Calculated properties

At the r²SCAN level, AlB2 (space group P6/mmm) shows a DOS near EF (about ±0.2 eV) of 0.116 states/eV per atom.

According to MGGAC, Pt3B2(10-10) (space group R-3c) (3.4 Å film) has a DOS near EF (about ±0.2 eV) of 0.302 states/eV per atom.

According to r²SCAN, the (10-10) surface of Co2Ni2Cu (space group P-3m1) (6.4 Å film) has a DOS near EF (about ±0.2 eV) of 0.994 states/eV per atom, a spin polarization near the Fermi level of -69.65 % and a maximum spin magnetic moment on a single atom of 2.067 μ_B.

At the PBEsol level, the (010) surface of HfCoSi (space group Pnma) (9.5 Å film) shows a DOS near EF (about ±0.2 eV) of 0.832 states/eV per atom.

According to SG4, CaMg2Cu4 (space group I4/mmm) has a DOS near EF (about ±0.2 eV) of 0.347 states/eV per atom.

At the WC level, a (110) film of MgLaNiAl (about 8 Å thick (on the ordered crystal's own axes), with Tl for the outermost Al) shows a DOS near EF (about ±0.2 eV) of 0.773 states/eV per atom.

At the r²SCAN level, MoCoNi2Si5(010) (space group Imm2) (7.6 Å film) shows a DOS near EF (about ±0.2 eV) of 0.425 states/eV per atom.

At the r2SCAN+SOC level, HfTiAuCu (space group P4mm) shows a DOS near EF (about ±0.2 eV) of 0.495 states/eV per atom and an average Fermi velocity of 4.307 10⁵ m/s.

According to HSE06, Ti2Nb(001) (space group I4/mmm) (13.1 Å film) has a DOS near EF (about ±0.2 eV) of 1.446 states/eV per atom.

According to r2SCAN+SOC, NbW2Ge2Si4(110) (space group I4mm) (4.6 Å film) has a DOS near EF (about ±0.2 eV) of 0.533 states/eV per atom.

At the r²SCAN level, NiCuAl2(11-20) (space group R3m) (6.8 Å film) shows a DOS near EF (about ±0.2 eV) of 0.649 states/eV per atom.

According to rVV10, a sheet of AgGeSeS2 (space group C2/m) (1 layer) has a DOS near EF (about ±0.2 eV) of 0.599 states/eV per atom.